Calculated properties

Mo₆NiRh (#200) was studied in r2SCAN meta-GGA, where its density equals 10.30 g/cm³, its mean distance to the nearest neighbour equals 2.515 Å, its lattice constant a equals 4.916 Å, its mean distance from Rh to its 12 nearest neighbours equals 2.753 Å and its mean distance from Ni to its 12 nearest neighbours equals 2.744 Å.